Computed values

We ran r2SCAN+rVV10 on ClCsF (I4/mmm, #139) and found that its volumetric mass density is 3.73 g/cc, its energy relative to competing phases is -7 meV per atom and its E_coh per atom is 3.07 eV atom⁻¹.
We ran r2SCAN+rVV10 on ClIO (P21, #4) and found that its volumetric mass density is 4.17 g/cc, its energy relative to competing phases is 109 meV per atom and its E_coh per atom is 2.06 eV atom⁻¹.
We ran DFT-r2SCAN on As2HNa5 (I41md, #109) and found that its volumetric mass density is 2.51 g/cc, its energy relative to competing phases is 26 meV per atom and its E_coh per atom is 2.15 eV atom⁻¹.
We ran vdW-DF3-opt2 on Ag2ClCs2 (I4/mmm, #139) (NM calculation) and found that its volumetric mass density is 5.33 g/cc and its density of states at the Fermi energy is 0.27 per eV per atom.
We ran DFT-r2SCAN on BeClN3 (P2/c, #13) and found that its volumetric mass density is 1.88 g/cc, its energy relative to competing phases is 310 meV per atom and its E_coh per atom is 4.29 eV atom⁻¹.
We ran DFT-r2SCAN on Li2TaSbO6 (P2/c) and found that its volumetric mass density is 6.25 g/cc, its energy relative to competing phases is 17 meV per atom and its E_coh per atom is 5.45 eV atom⁻¹.
We ran DFT-r2SCAN on CaPb3S4 (R-3m, #166) and found that its volumetric mass density is 6.34 g/cc and its E_coh per atom is 3.89 eV atom⁻¹.
We ran DFT-r2SCAN on CaPd2Zn2 (I4/mmm) and found that its volumetric mass density is 6.96 g/cc, its E_coh per atom is 3.22 eV atom⁻¹ and its density of states at the Fermi energy is 0.399 per eV per atom.
When ThCoSi (I41md) is calculated with DFT-r2SCAN, the volumetric mass density is 9.16 g/cc, the energy relative to competing phases is 58 meV per atom, the E_coh per atom is 5.73 eV atom⁻¹ and the density of states at the Fermi energy is 0.68 per eV per atom.
We ran r2SCAN+rVV10 on lithium borocarbide (P63/mmc, #194) and found that its volumetric mass density is 2.18 g/cc and its E_coh per atom is 5.66 eV atom⁻¹.
We ran r2SCAN+rVV10 on ClNbTe (R3m, #160) and found that its volumetric mass density is 5.97 g/cc, its energy relative to competing phases is 51 meV per atom and its E_coh per atom is 4.55 eV atom⁻¹.
We ran DFT-r2SCAN on CdLiMg (P3m1, #156) and found that its volumetric mass density is 4.08 g/cc, its energy relative to competing phases is 40 meV per atom, its E_coh per atom is 1.62 eV atom⁻¹ and its density of states at the Fermi energy is 0.30 per eV per atom.
When K2NbO3(OH) (P21) is calculated with DFT-r2SCAN, the volumetric mass density is 3.69 g/cc, the energy relative to competing phases is -11 meV per atom and the E_coh per atom is 5.02 eV atom⁻¹.
We ran DFT-r2SCAN on AsBiCd2O6 (Cmc21, #36) and found that its volumetric mass density is 7.09 g/cc, its energy relative to competing phases is -26 meV per atom and its E_coh per atom is 3.84 eV atom⁻¹.
When Ga3Ni4 (R-3, #148) is calculated with DFT-r2SCAN, the volumetric mass density is 9.00 g/cc, the E_coh per atom is 4.21 eV atom⁻¹ and the density of states at the Fermi energy is 0.52 per eV per atom.
When CaHfBr6 (P-31m) is calculated with r2SCAN+D3, the volumetric mass density is 4.20 g/cc and the energy relative to competing phases is 39 meV per atom.
When cesium silver indium chloride double perovskite is calculated with rev-vdW-DF2, the volumetric mass density is 4.05 g/cc.
When CsCuZrS3 (Cmcm) is calculated with DFT-r2SCAN, the volumetric mass density is 4.40 g/cc, the energy relative to competing phases is -99 meV per atom and the E_coh per atom is 4.69 eV atom⁻¹.
When B2KNbO6 (R-3, #148) is calculated with r2SCAN+rVV10, the volumetric mass density is 3.40 g/cc, the energy relative to competing phases is 31 meV per atom and the E_coh per atom is 6.45 eV atom⁻¹.
When Bi2Yb (I4/mmm, #139) is calculated with r2SCAN+rVV10, the volumetric mass density is 9.78 g/cc, the energy relative to competing phases is 72 meV per atom, the E_coh per atom is 3.03 eV atom⁻¹ and the density of states at the Fermi energy is 0.60 per eV per atom.
In experiments on PbMoO4 (wulfenite, I41/a), the density is 6.7 g/cm³. We ran r2SCAN+rVV10 on lead molybdate (P4/nbm, #125) and found that its volumetric mass density is 6.95 g/cc, its energy relative to competing phases is 43 meV per atom and its E_coh per atom is 5.38 eV atom⁻¹.
When tin tungstate (I41/a, #88) is calculated with DFT-r2SCAN, the volumetric mass density is 7.05 g/cc, the energy relative to competing phases is 79 meV per atom and the E_coh per atom is 5.71 eV atom⁻¹.
We ran r2SCAN+D4 on Br3CuI3Li5 (P31m, #157) and found that its volumetric mass density is 3.59 g/cc and its energy relative to competing phases is 30 meV per atom.
As measured, InI (Cmcm) has a density of 5310 kg/m³ and a cohesive energy of 2.35 eV per atom. We ran r2SCAN+rVV10 on InI (Pm-3m) and found that its volumetric mass density is 5.57 g/cc and its E_coh per atom is 2.51 eV atom⁻¹.
When LiP2SbSe6 (P21/c, #14) is calculated with r2SCAN+rVV10, the volumetric mass density is 4.52 g/cc, the energy relative to competing phases is 27 meV per atom and the E_coh per atom is 3.15 eV atom⁻¹.
We ran r2SCAN+rVV10 on Cs2F4Zn (I4/mmm, #139) and found that its volumetric mass density is 5.27 g/cc, its energy relative to competing phases is -8 meV per atom and its E_coh per atom is 3.87 eV atom⁻¹.
We ran DFT-r2SCAN on CsNi2In9 (P6/mmm) and found that its volumetric mass density is 7.23 g/cc, its energy relative to competing phases is 5 meV per atom, its E_coh per atom is 2.83 eV atom⁻¹ and its density of states at the Fermi energy is 0.27 per eV per atom.
When Cl3Li2Na (Cmc21, #36) is calculated with DFT-r2SCAN, the volumetric mass density is 1.74 g/cc, the energy relative to competing phases is 33 meV per atom and the E_coh per atom is 3.40 eV atom⁻¹.
When Ag4EuSb2 (R-3m, #166) is calculated with DFT-r2SCAN, the volumetric mass density is 8.62 g/cc, the energy relative to competing phases is 4 meV per atom, the E_coh per atom is 3.05 eV atom⁻¹ and the density of states at the Fermi energy is 0.24 per eV per atom.
As measured, La2Si2O7 (type G (pseudo-orthorhombic, P21/n), P21/c) has a density of 4.71 g/cm³ (powder, X-ray density). We ran DFT-r2SCAN on lanthanum disilicate (C2/m, #12) and found that its volumetric mass density is 4.58 g/cc, its energy relative to competing phases is 62 meV per atom and its E_coh per atom is 6.80 eV atom⁻¹.
We ran DFT-r2SCAN on BaP2Pt2 (P4/mmm, #123) and found that its volumetric mass density is 9.50 g/cc, its energy relative to competing phases is 186 meV per atom, its E_coh per atom is 4.89 eV atom⁻¹ and its density of states at the Fermi energy is 0.65 per eV per atom.
When Cu2HfSe4Tl2 (C222, #21) is calculated with r2SCAN+rVV10, the volumetric mass density is 7.68 g/cc, the energy relative to competing phases is 50 meV per atom and the E_coh per atom is 4.10 eV atom⁻¹.